DFT results

amorphous HfO2 with 6.7 OH/nm², ZrCl4 adsorbed on a full inhibitor layer of butanethiol (bound by BuSH + OH* → C4H9S* + H2O; 3.3 per nm²), less one molecule per cell,, supercell area 1.19 nm², p_gas = 10 Pa | transition-state theory on rev-vdW-DF2//r²SCAN+rVV10 (remark: not checked against measurements; one patch of a glass that a learned potential made; with estimated vibrations) | log₁₀ of the equilibrium fractional surface coverage of the undissociated molecule at 250 °C, reactions excluded -0.7